DFT results

| Compound | Space group | Case | Method | Surface energy [J/m²] |
|---|---|---|---|---|
| Ag2Ta2O7 | Fd-3m | (331) surface plane | r²SCAN | 1.0 |